Calculated properties

Q: What does HISS give for Eu2H3Cl in P-3m1 (+1.6% biaxial strain in the (0001) plane)?
A: The volume per atom is 16.7 Å³ per atom.

Measurements on unstrained Bi2Te3 (tetradymite, R-3m) find an electron mass of 0.58 m_e (density-of-states).
Task: estimate the HISS result for tellurobismuthite (bismuth(III) telluride) (+2.4% uniaxial strain along [0001], other dimensions held).
Answer: effective mass of electrons 0.13 mₑ

Q: What does hybrid DFT (HSE06) give for Al5GaN5As in P1 (+2.4% biaxial strain in the (001) plane)?
A: The calculated minimum direct band gap is 1.765 eV, the E_strain is 12.59 meV/atom and the mean in-plane normal stress in the tension-positive convention is 6.767 GPa.

Task: estimate the DFT-PBEsol result for Ag2ZnSiSSe3 in Cm (+1.2% biaxial strain in the (001) plane) (remark: doubtful).
Answer: reciprocal of the direction-averaged inverse hole effective mass 0.358 mₑ

Q: What does DFT-PBEsol give for CuLuO₂ in R-3m?
A: The elastic stiffness coefficient c33 is 320.9 GPa, the elastic stiffness coefficient c44 is 14.65 GPa and the ν_VRH is 0.371.

Q: What does rev-vdW-DF2 give for Mo₃NbSe₇Te in P3m1?
A: The enthalpy of formation is -0.66 eV atom⁻¹.

Task: estimate the DFT-PBEsol result for rock-salt yttrium monoarsenide.
Answer: ν_VRH 0.232, polycrystalline longitudinal elastic wave velocity v_l 5.200 km/s, polycrystalline transverse sound velocity 3.072 km/s and elastic Debye temperature θ_D 352.4 K

Task: estimate the hybrid DFT (HSE06) result for C₄MoNb₃Ti₂ in P3m1 (remark: doubtful: the average over energy may be far from the value at the Fermi level itself, and can even change the other way).
Answer: DOS within ~0.2 eV of E_F 0.361 states/eV per atom

Task: estimate the BEEF-vdW result for Zr2Ti4GeAs2 in Amm2.
Answer: DOS within ~0.2 eV of E_F 0.529 states/eV per atom

Task: estimate the DFT-PBEsol result for CsH₂Rb in P4/mmm (-2.4% biaxial strain in the (110) plane).
Answer: volume per atom 23.1 Å³ per atom

Q: What does WC give for CoCu₅Ni₂ in I4/mmm?
A: The DOS within ~0.2 eV of E_F is 1.101 states/eV per atom, the spin polarization near E_F is -51.07 % and the maximum spin magnetic moment on a single atom is 1.470 Bohr magnetons.

Q: What does DFT (r2SCAN) give for Al₃As₃InSb in P3m1?
A: The reciprocal of the direction-averaged inverse hole effective mass is 0.248 mₑ.

Measurements on Kr (solid, Fm-3m) at ambient pressure find an electron mass of 0.5 m_e (from Wannier series of methyl iodide impurity, impurity absorption spectra).
Q: What does r2SCAN+D3(BJ) give for krypton (Kr) in P6₃/mmc (at 8 GPa)?
A: The effective mass of electrons is 0.35 mₑ.

Q: What does DFT (r2SCAN) give for Au₂Ca₃Sb₄Zn₂ in P-3m1 (+2.4% biaxial strain in the (0001) plane)?
A: The lattice constant a is 4.698 Å, the cell length c is 15.27 Å, the calculated density is 6.438 g/cm^3, the average nearest-neighbor distance is 2.892 Å, the min. Sb–1NN distance is 2.720 Å and the maximum distance from Sb to its first-shell neighbors is 2.788 Å.

Task: estimate the DFT (r2SCAN) result for Al₂FeIr₂MnNb₂ in P-4m2 (+1.5% biaxial strain in the (001) plane, other dimensions held).
Answer: net magnetic moment μ 0.62 μB per atom

Q: What does hybrid DFT (HSE06) give for InTe₂ in P-3m1 (+1% biaxial strain in the (10-10) plane)?
A: The calculated electronic band gap is 0.00 eV.